* YZnSn [P63/mmc]: r²SCAN lattice constant a 4.553 Å, density 6.708 g/cm³, mean distance to the nearest neighbour 2.830 Å
* MgVO3 [Cmcm, #63], -1% biaxial strain in the (010) plane: r²SCAN lattice constant a 5.195 Å, lattice constant b 10.20 Å, lattice constant c 5.173 Å, density 2.987 g/cm³, mean distance to the nearest neighbour 1.824 Å, shortest distance from O to its first shell of neighbours 1.659 Å
* BaEuAg2Cu2Ge4 [C222], -1% uniaxial strain along [001]: GGA-PBEsol lattice constant a 6.157 Å, lattice constant b 10.46 Å, lattice constant c 6.106 Å, density 7.794 g/cm³, mean distance to the nearest neighbour 2.685 Å, shortest distance from Ge to its first shell of neighbours 2.497 Å
* MnPd4 [P-1]: r²SCAN lattice constant a 3.938 Å, lattice constant b 4.776 Å, lattice constant c 4.782 Å, density 10.67 g/cm³, mean distance to the nearest neighbour 2.750 Å, shortest distance from Pd to its first shell of neighbours 2.750 Å